Computed values

Task: estimate the HSE06 hybrid DFT result for F<sub>O</sub> (3-fold site) in nickel oxide Ni<sub>5</sub>O<sub>8</sub> (space group R-3m) (1 of 16 replaced).
Answer: net spin magnetisation per cell 9 μB and largest single-site spin moment (m<sub>max</sub>) 1.741 μB